Simulation summary

Compound; System; Functional; Remark; (+4/+2) charge-transition level measured from the valence-band top of bixbyite In2O3 [eV]
carbon substituted for oxygen near the interface of amorphous Al2O3 with the (001) face of bixbyite In2O3; 2.5 Å away from interface 1, within the bixbyite In2O3; HSE06 hybrid DFT; "one site in one model; includes a wider rearrangement of the stack; this method missed its lab check"; 2.24